Calculated properties

Calculations on SiHCl₃ adsorbed on Si-terminated TaSi₂(101̄2) with 7.9 × 10¹⁴ atoms/cm² of predeposited Si (A = 1.53 nm²) with rev-vdW-DF2 yield a net atoms-in-molecules (AIM) charge of the adsorbate of -0.06 e, a change in surface work function after adsorption of 0.11 eV and a highest-frequency harmonic mode of the adsorbate of 2206 cm-1.
With rev-vdW-DF2, we obtain for the reaction Ti(N(CH3)2)3(Cp)* → Ti(N(CH3)2)3* + (Cp)* on Si-terminated C54-TiSi2(111) precovered with 13.2 H per nm² (1.82 nm² cell) (remark: this method missed its lab check on clean surfaces' barriers; the surface itself rearranges; the layer rearranges into a lower form than its reference; counts from the reactant's rearranged layer; the top may be too high, as its layer is in a higher form than the reactant's; the search may have missed a lower arrangement of the layer; may include a further rebuilding of the surface) an energy barrier for the surface reaction from the adsorbed initial state of 1.55 eV.
Calculations on Rh thermal ALD process CpRh(CO)2/H₂O on Rh(100) (doses: 10 Pa for 2 s then 100 Pa for 10 s, with 5 s purges) with a mean-field microkinetic model on rev-vdW-DF2 (worse than guessing on published processes) (remark: this model missed its lab check; the precursor already loosens a ligand as it lands; the model has no sink for the precursor's carbon, so any that stays limits growth; saturation is unsure, as dense layers rebuild the surface; self-limited growth) yield a net number of Rh atoms deposited per unit area per cycle at 300 °C of 4.1 atoms/nm² and a net number of Rh atoms deposited per unit area per cycle at 400 °C of 3.5 atoms/nm².
Calculations on an O atom (in C4H10O2Si; bonded to C and Si; accepting an H bond from O; one of 2 alike) of the adsorbed product of the step O-H* + O-Si(OEt)3* → (O)2Si(OEt)2* + EtOH (earlier: Si(OEt)4 binds at O-H and loses OEt as EtOH) on hydroxylated α-Al2O3(0001), with 15.3 bridging OH per nm² (coverage 0.73 per nm²) with PBEsol ΔSCF on r²SCAN+rVV10 geometries (remark: not checked against measurements; the product may have lower forms) yield an O 1s BE shift from O bonded to C and Si in TEOS vapor of -0.94 eV.
With PBEsol on HSE06 geometries, we obtain for Cu on Zn's site next to Li on Zn's site in wurtzite ZnO (P63mc) (charge -1, spin 1/2, about Cs symmetry, nucleus: Zn with 4 O at 1.95 to 1.98 Å, 3.25 Å from the atom with the most spin) a ⁶⁷Zn quadrupolar coupling constant CQ of -1.10 MHz and a spin density integrated over the atom's Voronoi cell of 0.004 electrons.
With RPBE//rev-vdW-DF2, we obtain for the elementary step HI_ad → H_ad + I_ad on the Mo(110) surface in the presence of 12.5 coadsorbed CO per nm² (A = 1.12 nm²) (remark: the saddle is mainly another motion than the bond's breaking) an energy barrier for the surface reaction from the adsorbed initial state of 2.04 eV, an activation barrier for the back reaction starting from separately adsorbed products of 1.68 eV and a saddle-point energy with respect to the gaseous reactant of 2.10 eV.
With HSE, we obtain for the Li_Al-C_N associate in aluminum nitride (AlN) (charge 0, spin 1/2, about Cs symmetry, nucleus: Li with 3 N at 1.89 to 2.00 Å, part of the defect, 3.36 Å from the atom with the most spin) (remark: this charge is never the stable one) an A(⁷Li) principal value (smallest in magnitude) of -0.40 MHz, a ⁷Li A-tensor eigenvalue with the second-largest absolute value of -0.62 MHz and a ⁷Li A-tensor eigenvalue with the largest absolute value of 1.19 MHz.
Calculations on the gas-phase reaction RhF₆ + H₂O₂ → Rh(OOH)F₅ + HF with transition-state theory with Eckart tunneling on PW6B95-D3(BJ)//ωB97X-D3(BJ) (remark: the same calculation in ωB97M-V missed its lab check on rates; in ωB97M-V at 300 °C it's limited by collisions, so only an upper bound; part of the path wasn't followed, so the barrier may be higher; needs a change of spin, so may be far slower; overstated, as the saddle lies below the reactants) yield a base-10 logarithm of the bimolecular rate constant in cm³/(molecule·s) at 100 °C for the quartet pathway in the high-pressure limit of -9.4, a base-10 logarithm of the bimolecular rate constant in cm³/(molecule·s) at 200 °C for the quartet pathway in the high-pressure limit of -9.3, a base-10 logarithm of the bimolecular rate constant in cm³/(molecule·s) at 300 °C for the quartet pathway in the high-pressure limit of -9.3 and a base-10 logarithm of the bimolecular rate constant in cm³/(molecule·s) at 400 °C for the quartet pathway in the high-pressure limit of -9.3.
With PBEsol on r²SCAN+rVV10 geometries, we obtain for a (001)-oriented polar orthorhombic ZrO₂ film (space group Pca2_1) between two short-circuited WSi₂(110) electrodes (8 cation planes thick, tetragonal WSi2 strained to fit the film, abrupt single-domain model, polarization counted from cubic fluorite) (remark: the same calculation in HSE06 missed its lab check; the electrode is strained by up to 7.2%) an electron SBH at the interface on the tail side of the polarization vector of 1.00 eV, an electron SBH at the interface on the head side of the polarization vector of 2.00 eV and a hole barrier height for polarization directed toward the interface of 1.86 eV.
With r²SCAN+rVV10, we obtain for the band of the skeletal bend at N bonded to two C and two Ru (mixed with the rock of CH3 bonded to N; symmetric Ru-N stretch of N bonded to two C and two Ru; the higher in wavenumber of 2 such; one mode per cell) at the reacting site after the step SiMe3* → SiMe2* + Me* (earlier: SiMe3(NMe2) dissociates at its bond to NMe2) on bare Ru(0001) (1.0 nm² cell) (remark: such values missed their lab check in r2SCAN+rVV10; the product may have lower forms) a harmonic vibrational frequency of 519 cm-1 and a harmonic wavenumber ν̃ of the deuterated analogue (D instead of H) of 442 cm-1.
With r²SCAN, we obtain for a Te_O center in cubic indium(III) oxide (N↑ − N↓ equivalent to 1 μB at q = +5 and 0 μB at q = +4) (remark: one charge is never the lowest (negative U); it has rearranged away from the named sites; an unsure charge correction; one charge would lose its carrier to a band; such barriers missed their lab check, and real ones can be far lower) a nonradiative electron capture barrier in the Marcus approximation, charge state +5 before capture of 0.29 eV.
Calculations on the In-P bond-breaking step in wet etching of InP (modeled by the In(OH)₂(H₂O)-PH₂ cluster) by liquid water (neat H₂O, hydrolytic route, 3 added explicit H₂O) with DLPNO-CCSD(T)/CBS//B3LYP-D4 plus ωB97M-V/SMD solvation (remark: this method missed its lab check; the change with temperature is unreliable; the metal has fewer neighbors than in many solids, so may react far more easily than its film; the metal may hold too few waters; ωB97M-V's barriers on metals are below measured ones) yield a common logarithm of the transition-state theory (TST) rate per bond per second in pure water at 80 °C of -2.5 and a common logarithm of the transition-state theory (TST) rate per bond per second in pure water at 160 °C of -1.4.